First-principles data

Calculations on orthorhombic bismuth niobate [Cmc2$_{1}$, No. 36] with r2SCAN yield a shear modulus G of 43 GPa and a Young's modulus of 108 GPa.